Computed values

Calculations on Sc replacing Zr (site 1 of 2) in ordered ZrTa$_{0.5}$Nb$_{0.5}$N$_{2}$ in Pmm2, #25 (Sc doping level: 12.5%) with PBEsol yield a near-Fermi-level density of states (DOS, window half-width ≈ 0.4 eV) of 0.341 states/eV per atom.
With RPBE, we obtain for Al$_{2}$AsBGa$_{3}$Sb$_{5}$ in Cm, #8 (remark: doubtful: the gap is so narrow that the bands may be inverted) a harmonic mean of the directional hole effective masses of 0.094 m_0.
Calculations on a neutral Sn-on-Ga antisite in Mn2GaAlSn2 in P4mm (24-atom cell) with PBEsol (remark: doubtful: two programs disagree under PBEsol) yield a M$_{tot}$ per cell of 15.49 Bohr magnetons.
With PBEsol, we obtain for the Bi$_{2}$Pt(100) surface in I4/mmm, #139 (thickness t = 8.5 Å) a near-Fermi-level density of states (DOS, window half-width ≈ 0.2 eV) of 0.466 states/eV per atom.
With PET-OMat-S (machine-learned potential), we obtain for C$_{3}$VZr$_{2}$ in Immm, #71 an enthalpy of formation of -0.65 eV per atom.
Calculations on N replacing O (next to 4 Sn) in ordered Sn$_{0.5}$Ge$_{0.5}$O in P4/nmm, #129 (sublattice concentration 1/16) with SevenNet-l3i5 (machine-learned potential) (remark: doubtful: it includes the strain energy of another functional's geometry) yield an energy of substitution of 3.48 eV.
Calculations on ordered In$_{0.25}$Al$_{0.5}$Ga$_{0.25}$As$_{0.25}$P$_{0.25}$Sb$_{0.5}$ in Cm, #8 with SevenNet-l3i5 (machine-learned potential) yield a bulk elastic modulus of 54 GPa.
Calculations on a thin (100)-oriented layer of IrO$_{2}$ (~11 Å thick, outermost O replaced by Se) with PBE yield a near-Fermi-level density of states (DOS, window half-width ≈ 0.2 eV) of 0.683 states/eV per atom.
With PBE, we obtain for As replacing Si (site 4 of 4) in IrNi$_{3}$Si$_{4}$ in Pm, #6 (sublattice concentration 1/16) (remark: doubtful: it includes the strain energy of another functional's geometry) an energy of substitution of 0.73 eV.
With revPBE, we obtain for the (100) surface of Mg2CdO3 in C2/m (13.2 Å film) an ionization energy of 4.42 eV.
With r2SCAN, we obtain for ZrMoS4 in P-6m2 (remark: doubtful: it includes the strain energy of another functional's geometry) an enthalpy of formation of -1.17 eV per atom.
With r2SCAN, we obtain for rammelsbergite (As$_{2}$Ni) in Pnnm, #58 a near-Fermi-level density of states (DOS, window half-width ≈ 0.4 eV) of 0.301 states/eV per atom.
With r2SCAN+D3(BJ), we obtain for Sn2GeSe6 in P-31m a cell volume per atom of 25.2 Å^3/atom.
Calculations on the CuTa(11$\bar{2}$0) surface in R$\bar{3}$m, #166 (thickness t = 5.5 Å) with WC yield a work function φ of 3.83 eV.
With r2SCAN, we obtain for vanadium replacing Mo in ordered W$_{0.5}$Mo$_{0.5}$O$_{3}$ in P4cc, #103 (sublattice concentration 1/4) (remark: doubtful: it includes the strain energy of another functional's geometry) an energy of substitution of 1.05 eV.
With PBEsol, we obtain for Pb replacing Al (next to 4 Pt) in Al$_{8}$CuPt$_{3}$ in Cmmm, #65 (sublattice concentration 1/16) a cell parameter a of 8.377 Å, a lattice parameter b of 11.84 Å, a unit cell dimension c of 4.188 Å, an average bond length at the dopant site (4 nearest neighbors) of 2.666 Å and a relative change in mean atomic volume of 2.848 %.